DFT results

hybrid DFT (HSE06) predicts that an interstitial Ir atom (Ir$_\text{i}$) in gallium arsenide (charge +2, spin 1/2, about Cs symmetry, nucleus: As with 1 Ir at 2.44 Å and 3 Ga at 2.48 Å, 2.44 Å from the atom with the most spin) (remark: the isotropic part lacks core polarization; in a test radical the isotropic part was over 25% off the all-electron value) has a ⁷⁵As isotropic hfcc of 128 MHz and a ⁷⁵As anisotropic hyperfine constant b (A∥ = a + 2b) of 41.8 MHz.